Calculated properties

[r2SCANh] trigonal MnTcBr₆ (#162): calculated energy gap = 2.09 eV
[DFT-r2SCAN] antifluorite lithium telluride: compression modulus = 27 GPa
[DFT-r2SCAN] trigonal sodium scandium tetrafluoride (NaScF₄) (#143): theoretical density = 3.78 g/cm3, cohesive energy = 5.25 eV per atom
[r2SCAN+U] tetragonal SrLa₂Fe₂O₇ (#107): theoretical density = 6.29 g/cm3, energy above the convex hull of competing phases = 24 meV/atom